orthorhombic LaScPt2 (space group Amm2), in the LaYPt2 lattice / PET-MAD-S 1.6 (machine-learned potential) / lowest optical phonon at the zone centre (negative if imaginary) 34.57 cm⁻¹
rhombohedral CdHgTe2 (space group R3m) / Stillinger-Weber (force field) / lowest optical phonon at the zone centre (negative if imaginary) 29.46 cm⁻¹
orthorhombic Ge3Si2 (space group Imm2) / GGA-PBEsol / lowest optical phonon at the zone centre (negative if imaginary) 64.76 cm⁻¹
hexagonal NaGeSb (space group P63mc) / PET-OMat-S (machine-learned potential) / lowest optical phonon at the zone centre (negative if imaginary) 29.37 cm⁻¹